r2SCAN meta-GGA predicts that an O atom (bonded to 1 In and 2 Ga; 3.52 Å from the defect) at an O vacancy holding one H (charge +1; as H on metal; the missing O was bonded to 2 In and 1 Ga; nearest metals Ga at 1.9 Å, In at 2.4 Å, In at 2.9 Å, Zn at 3.3 Å and Zn at 4.0 Å) in low-density amorphous structure of InGaZnO<sub>4</sub> at 4.75 grams per cubic centimetre (remark: not checked against measurements; a learned potential made the glass; without the cell's charged background, about 0.2 eV higher per unit of positive charge; with the core hole its sign may differ) has an O 1s BE shift (initial state only) vs. mean O BE of the defect-free film of 0.50 eV and an O 1s BE shift (initial state only, same atom, defective minus pristine) of -0.06 eV. HSE06-D3(BJ)//r2SCAN+rVV10 with a CCSD(T) cluster correction gives the etch step (*O)2Si(CH3)2 + HCl(g) → (*O)SiCl(CH3)2 + *OH (HCl breaking the Si-O back bond) on a-SiO<sub>2</sub> surface at a coverage of 4.1 Si-CH<sub>3</sub> nm⁻² (attack on the 1.65 Å bond of the Si with pre-reaction bonds to O (1.64, 1.65 Å) and C (1.84, 1.85 Å), in a cell of 1.45 nm²) (remark: not checked against measurements; may include the release of crowding strain; one patch of a glass that a learned potential made; one site of one small amorphous model) an E<sub>rxn</sub> (product minus isolated reactants) of 0.46 eV.